First-principles data

[r²SCAN] rhombohedral AlIn4Mg2Sr [R-3m]: states at the Fermi level per eV per atom of its element (Sr 4d) = 0.51, states at the Fermi level per eV per atom of its element (In 5s) = 0.11, states at the Fermi level per eV per atom of its element (In 5p) = 0.35, states at the Fermi level per eV per atom of its element (Al 3p) = 0.32
[r²SCAN] Ti2Pt9Sn [P4/mmm]: states at the Fermi level per eV per atom of its element (Ti 3d) = 0.10, states at the Fermi level per eV per atom of its element (Pt 5d) = 0.30, states at the Fermi level per eV per atom of its element (Sn 5s) = 0.006, states at the Fermi level per eV per atom of its element (Sn 5p) = 0.21
[r²SCAN] hexagonal Hg2Yb [P6/mmm]: states at the Fermi level per eV per atom of its element (Yb 5d) = 0.71, states at the Fermi level per eV per atom of its element (Yb 4f) = 0.91, states at the Fermi level per eV per atom of its element (Hg 5d) = 0.013
[r²SCAN] SrCoRhGe2 [I-4m2]: states at the Fermi level per eV per atom of its element (Sr 4d) = 0.19, states at the Fermi level per eV per atom of its element (Co 3d) = 0.46, states at the Fermi level per eV per atom of its element (Rh 4d) = 0.24, states at the Fermi level per eV per atom of its element (Ge 4s) = 0.028, states at the Fermi level per eV per atom of its element (Ge 4p) = 0.19
[r²SCAN] hexagonal MnVSi [P-62m]: states at the Fermi level per eV per atom of its element (V 3d) = 1.06, states at the Fermi level per eV per atom of its element (Mn 3d) = 0.68, states at the Fermi level per eV per atom of its element (Si 3p) = 0.11
[r²SCAN] tetragonal PdNi2Se2 [I4/mmm]: states at the Fermi level per eV per atom of its element (Ni 3d) = 0.71, states at the Fermi level per eV per atom of its element (Pd 4d) = 0.44, states at the Fermi level per eV per atom of its element (Se 4p) = 0.39
[r²SCAN] hexagonal Zn6Mg6Ca [P6/mmm]: states at the Fermi level per eV per atom of its element (Ca 3d) = 0.61, states at the Fermi level per eV per atom of its element (Zn 3d) = 0.005
[r²SCAN] orthorhombic In4PdRhSr2 [Amm2]: states at the Fermi level per eV per atom of its element (Sr 4d) = 0.31, states at the Fermi level per eV per atom of its element (Rh 4d) = 0.54, states at the Fermi level per eV per atom of its element (Pd 4d) = 0.14, states at the Fermi level per eV per atom of its element (In 5s) = 0.055, states at the Fermi level per eV per atom of its element (In 5p) = 0.41